DFT results

## La5YP2As4 in C2/m
PET-OMat-S (machine-learned potential) results
shear modulus (Hill average): 38.71 GPa
Young's modulus (Hill average): 97.46 GPa
highest zone-centre vibration of the computed cell: 238.3 cm⁻¹
energy of mixing from La3PAs2 and Y3PAs2 in the Immm structure: 11.33 meV/atom
Poisson's ratio (Hill average): 0.259
longitudinal speed of sound in a polycrystal: 4.603 km/s

## Li2Ba2SbBi in P-6m2
PET-OMat-S (machine-learned potential) results
shear modulus (Hill average): 20.73 GPa
Young's modulus (Hill average): 49.61 GPa
elastic constant C11: 60.92 GPa
elastic constant C12: 12.09 GPa
elastic constant C13: 16.96 GPa
elastic constant C33: 36.42 GPa

## cubic MgYCu2 in Fm-3m
PBEsol results
shear modulus (Hill average): 24.96 GPa
Young's modulus (Hill average): 67.65 GPa
elastic constant C11: 110.5 GPa
elastic constant C12: 61.54 GPa
elastic constant C44: 25.29 GPa
Poisson's ratio (Hill average): 0.355

## tetragonal SrIrBN in P4/nmm
MACE-MPA-0 (machine-learned potential) results
shear modulus (Hill average): 44.22 GPa
Young's modulus (Hill average): 116.8 GPa
elastic constant C11: 181.3 GPa
elastic constant C12: 106.0 GPa
elastic constant C13: 57.94 GPa
elastic constant C33: 179.5 GPa

## monoclinic KTlS in P2_1/m
SevenNet-0 (machine-learned potential) results
shear modulus (Hill average): 4.52 GPa
Young's modulus (Hill average): 12.04 GPa
Poisson's ratio (Hill average): 0.333
longitudinal speed of sound in a polycrystal: 2.025 km/s
transverse speed of sound in a polycrystal: 1.013 km/s
elastic Debye temperature: 103.8 K

## orthorhombic Hf4NiPtSi6 in Fmm2
PET-OMat-S (machine-learned potential) results
shear modulus (Hill average): 63.36 GPa
Young's modulus (Hill average): 167.6 GPa
highest zone-centre vibration of the computed cell: 502.0 cm⁻¹
energy of mixing from Hf2NiSi3 and Hf2PtSi3 in the Fmmm structure: 1.795 meV/atom
Poisson's ratio (Hill average): 0.323
longitudinal speed of sound in a polycrystal: 4.990 km/s

## Ti2Fe in I4/mmm
EAM (force field) results
remark: doubtful: it relaxed to a cell whose proportions differ from the given one's by over 8%
shear modulus (Hill average): 40.42 GPa
Young's modulus (Hill average): 109.8 GPa
elastic constant C11: 140.3 GPa
elastic constant C12: 122.5 GPa
elastic constant C13: 119.3 GPa
elastic constant C33: 154.0 GPa

## CrFe4Al6 in Immm
MACE-MPA-0 (machine-learned potential) results
shear modulus (Hill average): 51.87 GPa
Young's modulus (Hill average): 134.3 GPa
highest zone-centre vibration of the computed cell: 354.6 cm⁻¹
energy of mixing from Fe5Al6 and Cr5Al6 in the Immm structure: 24.54 meV/atom
Poisson's ratio (Hill average): 0.295
longitudinal speed of sound in a polycrystal: 5.963 km/s

## tetragonal ordered In0.8Al0.2N in I-4m2
PBEsol results
shear modulus (Hill average): 61.10 GPa
Young's modulus (Hill average): 161.0 GPa
elastic constant C11: 249.7 GPa
elastic constant C12: 67.25 GPa
elastic constant C13: 124.8 GPa
elastic constant C33: 188.8 GPa

## ScBiSe3 in R3m
rVV10 results
shear modulus (Hill average): 20.85 GPa
Young's modulus (Hill average): 52.84 GPa
elastic constant C11: 83.34 GPa
elastic constant C12: 26.12 GPa

## orthorhombic ScHfZr2 in Pnma
PET-OMAD-S (machine-learned potential) results
shear modulus (Hill average): 37.85 GPa
Young's modulus (Hill average): 98.35 GPa
Poisson's ratio (Hill average): 0.299
longitudinal speed of sound in a polycrystal: 4.186 km/s
transverse speed of sound in a polycrystal: 2.240 km/s
elastic Debye temperature: 264.5 K

## cubic Fe5Rh3 in Im-3m
PET-OMat-S (machine-learned potential) results
shear modulus (Hill average): 67.79 GPa
Young's modulus (Hill average): 181.6 GPa
elastic constant C11: 231.5 GPa
elastic constant C12: 166.5 GPa
elastic constant C44: 110.4 GPa
Poisson's ratio (Hill average): 0.339